Calculated properties

PBEsol on HSE06 geometries predicts that the Ca–Ga complex (Ca(Ga)–Ga(i)) in monoclinic Ga2O3 (charge +1, spin 1/2, on the Ga site with 6 O at a mean 2.00 Å, about C1 symmetry, nucleus: O with 3 Ga at 1.82 to 1.84 Å, 1.82 Å from the atom with the most spin) (remark: this charge is never the stable one) has an isotropic part of the ¹⁷O hyperfine tensor of -77.7 MHz, a uniaxial hyperfine constant b of the oxygen-17 nucleus (A∥ = a + 2b) of -6.61 MHz, a ¹⁷O nuclear quadrupole coupling e²Qq/h of 6.16 MHz and a net spin within the atom's Voronoi cell of 0.051 electrons.

HSE06 gives substitutional Bi on the In site in cubic In2O3 (charge +1, spin 1/2, on the In site with 6 O at a mean 2.19 Å, about C2 symmetry, nucleus: O with 3 In at 2.17 to 2.26 Å and 1 Bi at 2.23 Å, 2.23 Å from the atom with the most spin, mean of 2 alike) an isotropic part of the ¹⁷O hyperfine tensor of -52.0 MHz, a uniaxial hyperfine constant b of the oxygen-17 nucleus (A∥ = a + 2b) of -17.6 MHz, a net spin within the atom's Voronoi cell of 0.105 electrons, a s-projected spin magnetization within the atom's PAW sphere of 0.007 electrons and a N_p↑ − N_p↓ in the atom's PAW sphere of 0.089 electrons.

HSE06 gives the Nb–Si complex (Nb(Zr)–Si(Zr)) in m-ZrO2 (charge 0, spin 1/2, about C1 symmetry, nucleus: O with 1 Nb at 2.00 Å and 2 Zr at 2.11 to 2.19 Å, 2.0 Å from the atom with the most spin) an isotropic part of the ¹⁷O hyperfine tensor of 3.54 MHz, a uniaxial hyperfine constant b of the oxygen-17 nucleus (A∥ = a + 2b) of -4.53 MHz, a ¹⁷O nuclear quadrupole coupling e²Qq/h of -1.63 MHz, an asymmetry of the EFG tensor of 0.08, a net spin within the atom's Voronoi cell of 0.034 electrons and a N_p↑ − N_p↓ in the atom's PAW sphere of 0.006 electrons.

r²SCAN on HSE06 geometries gives the F–Ti complex (F(O)–Ti(Hf)) in polar orthorhombic HfO2 [Pca21, #29] (charge +2, spin 1/2, on the O site with 3 Hf at a mean 2.10 Å, about C1 symmetry, nucleus: O with 1 Ti at 2.10 Å, 2 Hf at 2.16 to 2.33 Å and 1 O at 2.23 Å, with the most spin) (remark: the electron may be partly the host's own; in a test radical the isotropic part was over 25% off the all-electron value) an isotropic part of the ¹⁷O hyperfine tensor of -88.7 MHz and a uniaxial hyperfine constant b of the oxygen-17 nucleus (A∥ = a + 2b) of -86.8 MHz.

DD-PBE0 on HSE06 geometries gives the La–vacancy complex (La(Hf)–V(O)) in tetragonal HfSiO4 [I41/amd, #141] (charge +2, spin 1/2, about C1 symmetry, nucleus: O with 1 Si at 1.60 Å, 1 Hf at 2.13 Å and 1 La at 2.43 Å, 2.41 Å from the atom with the most spin) (remark: the defect's images may have set the spin's place) an isotropic part of the ¹⁷O hyperfine tensor of -5.66 MHz, a uniaxial hyperfine constant b of the oxygen-17 nucleus (A∥ = a + 2b) of -15.9 MHz, a ¹⁷O nuclear quadrupole coupling e²Qq/h of 3.57 MHz and a net spin within the atom's Voronoi cell of 0.087 electrons.

r²SCAN on HSE06 geometries predicts that Al on Y's site next to interstitial O in cubic Y2O3 [Ia-3] (charge +1, spin 1/2, on the Y site with 6 O at a mean 2.28 Å, about C1 symmetry, nucleus: O with 1 O at 1.44 Å, 1 Al at 1.92 Å and 2 Y at 2.51 to 2.67 Å, part of the defect, 2.52 Å from the atom with the most spin) (remark: this charge is never the stable one; in a test radical the isotropic part was over 25% off the all-electron value) has an isotropic part of the ¹⁷O hyperfine tensor of -28.1 MHz and a uniaxial hyperfine constant b of the oxygen-17 nucleus (A∥ = a + 2b) of -28.5 MHz.

PBEsol on HSE06 geometries predicts that substitutional Sc on the Al site in alpha-Al2O3 [R-3c, #167] (charge -1, spin 1/2, about C1 symmetry, nucleus: O with 4 Al at 1.85 to 1.98 Å, 3.31 Å from the atom with the most spin) has an isotropic part of the ¹⁷O hyperfine tensor of -36.7 MHz, a uniaxial hyperfine constant b of the oxygen-17 nucleus (A∥ = a + 2b) of -0.71 MHz, a ¹⁷O nuclear quadrupole coupling e²Qq/h of 2.07 MHz and a net spin within the atom's Voronoi cell of 0.021 electrons.

DD-PBE0 on HSE06 geometries gives F on O's site next to Ti on Hf's site in HfZrO4 [Pc] (polar orthorhombic phase, Hf and Zr in alternate (001) planes, charge +2, spin 1/2, on the O site with 1 Hf and 2 Zr at a mean 2.11 Å, about C1 symmetry, nucleus: O with 2 Hf at 2.06 to 2.11 Å and 1 Zr at 2.19 Å, 2.78 Å from the atom with the most spin) an isotropic part of the ¹⁷O hyperfine tensor of -4.26 MHz, a uniaxial hyperfine constant b of the oxygen-17 nucleus (A∥ = a + 2b) of -4.81 MHz, a ¹⁷O nuclear quadrupole coupling e²Qq/h of 0.99 MHz and a net spin within the atom's Voronoi cell of 0.027 electrons.

HSE06 gives Ge on Si's site next to Zr on Si's site in α-quartz SiO2 [P3221] (charge -1, spin 1/2, about C1 symmetry, nucleus: O with 2 Si at 1.61 to 1.62 Å, 3.2 Å from the atom with the most spin) (remark: a lower, rearranged state exists) an isotropic part of the ¹⁷O hyperfine tensor of -9.41 MHz, a uniaxial hyperfine constant b of the oxygen-17 nucleus (A∥ = a + 2b) of -1.13 MHz, a ¹⁷O nuclear quadrupole coupling e²Qq/h of -5.74 MHz, an asymmetry of the EFG tensor of 0.18, a net spin within the atom's Voronoi cell of 0.016 electrons and a s-projected spin magnetization within the atom's PAW sphere of 0.001 electrons.

DD-PBE0 on HSE06 geometries gives N on O's site next to Na on Mg's site in MgO [Fm-3m] (charge +3, spin 1/2, about C1 symmetry, nucleus: O with 1 N at 1.36 Å, 3 Mg at 2.12 to 2.34 Å and 1 Na at 2.21 Å, 1.36 Å from the atom with the most spin) an isotropic part of the ¹⁷O hyperfine tensor of -22.0 MHz, a uniaxial hyperfine constant b of the oxygen-17 nucleus (A∥ = a + 2b) of -31.3 MHz, a ¹⁷O nuclear quadrupole coupling e²Qq/h of -13.4 MHz and a net spin within the atom's Voronoi cell of 0.163 electrons.

r²SCAN on HSE06 geometries gives a Zr vacancy in zircon (ZrSiO4) (charge -1, spin 1/2, about C1 symmetry, nucleus: O with 1 Si at 1.61 Å and 2 Zr at 2.14 to 2.29 Å, 2.75 Å from the atom with the most spin) (remark: this charge is never the stable one; the state is in doubt; in a test radical the isotropic part was over 25% off the all-electron value) an isotropic part of the ¹⁷O hyperfine tensor of -2.33 MHz and a uniaxial hyperfine constant b of the oxygen-17 nucleus (A∥ = a + 2b) of -5.38 MHz.

HSE06 gives the Ag–vacancy complex (Ag(Zn)–V(O)) in B4 ZnO (charge 0, spin 1/2, about Cs symmetry, nucleus: O with 4 Zn at 1.94 to 2.01 Å, 4.06 Å from the atom with the most spin, mean of 2 alike) (remark: this charge is never the stable one) an isotropic part of the ¹⁷O hyperfine tensor of -13.6 MHz, a uniaxial hyperfine constant b of the oxygen-17 nucleus (A∥ = a + 2b) of -4.37 MHz, a ¹⁷O nuclear quadrupole coupling e²Qq/h of -0.81 MHz, an asymmetry of the EFG tensor of 0.11, a net spin within the atom's Voronoi cell of 0.027 electrons and a s-projected spin magnetization within the atom's PAW sphere of 0.002 electrons.

DD-PBE0 on HSE06 geometries gives substitutional Co on the Ti site in rutile TiO2 (charge +2, spin 3/2, about Cs symmetry, nucleus: O with 3 Ti at 1.93 to 2.01 Å, 2.78 Å from the atom with the most spin) (remark: a lower, rearranged state exists) an isotropic part of the ¹⁷O hyperfine tensor of -2.73 MHz, a uniaxial hyperfine constant b of the oxygen-17 nucleus (A∥ = a + 2b) of 1.40 MHz, a ¹⁷O nuclear quadrupole coupling e²Qq/h of 1.65 MHz and a net spin within the atom's Voronoi cell of 0.045 electrons.

HSE06 predicts that Hf on Si's site next to O on N's site in beta-Si3N4 [P63/m] (charge 0, spin 1/2, on the N site with 3 Si at a mean 1.73 Å, about Cs symmetry, nucleus: O with 2 Si at 1.70 Å and 1 Hf at 2.08 Å, part of the defect, 2.08 Å from the atom with the most spin) (remark: this charge is never the stable one) has an isotropic part of the ¹⁷O hyperfine tensor of 3.02 MHz, a uniaxial hyperfine constant b of the oxygen-17 nucleus (A∥ = a + 2b) of -2.19 MHz, a ¹⁷O nuclear quadrupole coupling e²Qq/h of -5.07 MHz, an asymmetry of the EFG tensor of 0.54, a net spin within the atom's Voronoi cell of 0.033 electrons and a N_p↑ − N_p↓ in the atom's PAW sphere of 0.002 electrons.

PBEsol on HSE06 geometries predicts that N on O's site next to a vacancy of In in InGaZnO4 [P2/m] (Ga and Zn ordered in rows, charge -1, spin 1/2, on the In site with 6 O at a mean 2.19 Å and the O site with 1 Ga and 3 In at a mean 2.15 Å, about C1 symmetry, nucleus: O with 1 N at 1.35 Å, 1 Zn at 2.10 Å and 1 In at 2.31 Å, part of the defect, 1.35 Å from the atom with the most spin) (remark: this charge is never the stable one) has an isotropic part of the ¹⁷O hyperfine tensor of -17.3 MHz, a uniaxial hyperfine constant b of the oxygen-17 nucleus (A∥ = a + 2b) of -46.1 MHz, a ¹⁷O nuclear quadrupole coupling e²Qq/h of -10.5 MHz and a net spin within the atom's Voronoi cell of 0.275 electrons.

r²SCAN on HSE06 geometries predicts that the Al–Al complex (Al(Sn)–Al(Sn)) in tetragonal rutile SnO2 (charge 0, spin 1, about C1 symmetry, nucleus: O with 1 Al at 2.11 Å and 2 Sn at 2.23 to 2.26 Å, 2.78 Å from the atom with the most spin) (remark: in a test radical the isotropic part was over 25% off the all-electron value) has an isotropic part of the ¹⁷O hyperfine tensor of -45.6 MHz and a uniaxial hyperfine constant b of the oxygen-17 nucleus (A∥ = a + 2b) of -53.9 MHz.